Within HSE06 on r2SCAN geometries, a Zn atom (bonded to 4 O at 1.91 to 2.05 Å) in a-InGaZnO4 (cooling rate 3 K/ps) (pristine, quenched model 2) (remark: such values missed their lab check; a learned potential made the glass) is found to have a quadrupole coupling C_Q of ⁶⁷Zn of -18.8 MHz.